{"formula": "Ca4Se3S", "sg": "Pm-3m, cubic", "xc": "LDA", "remark": "doubtful: it includes the strain energy of another functional's geometry", "mixing energy relative to CaS and CaSe in the Fm-3m structure [meV atom⁻¹]": 11.87}